DFT results

## buckled-dimer Si0.5Ge0.5(100)p(2×2) surface without adsorbates, C atom (bonded to 3 H and N; one of 2 alike) of intact adsorbed SiMe3(NMe2), adsorbed at an areal density of 0.82/nm²
r2SCAN+rVV10 results
remark: one random arrangement of the alloy
bond length C-H: 1.09 Å
bond length C-N: 1.50 Å
height above the adsorbate-free surface's top heavy atom: 2.2 Å

## bare Mo(110) surface, C atom (bonded to H, 2 C and Hf, and to Mo of the surface) of intact adsorbed Hf(MeCp)2Me(OMe), adsorbed at an areal density of 0.65/nm²
r2SCAN+rVV10 results
remark: partly dissociated, with a bond stretched by over 18%; at best metastable, as a reacted form is lower
bond length C-H: 1.14 Å
bond length C-C: 1.43 Å
bond length C-Hf: 2.49 Å
bond length C-Mo (to the surface): 2.52 Å
height above the adsorbate-free surface's top heavy atom: 2.6 Å

## β-Si3N4(0001) (6.0 NH2/nm², 6.0 NH/nm²), C atom (in a molecule with no bond to the surface; bonded to 3 H and C; one of 4 alike) of intact adsorbed Si(OEt)4, adsorbed at an areal density of 0.67/nm²
r2SCAN+rVV10 results
bond length C-H: 1.09 Å
bond length C-C: 1.51 Å
height above the adsorbate-free surface's top heavy atom: 3.9 Å

## amorphous Ta2O5 with 4.7 OH groups/nm², C atom (in C9H24N3Zr; bonded to 3 H and C; one of 3 alike) of the adsorbed product of the step O-H* + Zr(NEtMe)4 → O-Zr(NEtMe)3* + HNEtMe, adsorbed at an areal density of 0.79/nm²
r2SCAN+rVV10 results
remark: one small patch, and a learned potential made the glass; the surface is metastable, as it has a lower form; the product may have lower forms
bond length C-H: 1.09 Å
bond length C-C: 1.52 Å
height above the adsorbate-free surface's top heavy atom: 0.9 Å